| Crystal | Symmetry | System | Theory | Remark | Highest-frequency Γ mode without LO–TO splitting [cm^-1] |
|---|---|---|---|---|---|
| cubic NiSi2 | Fm-3m, #225 | (001) in-plane biaxial strain of -0.75% | WC | without LO-TO splitting | 342 |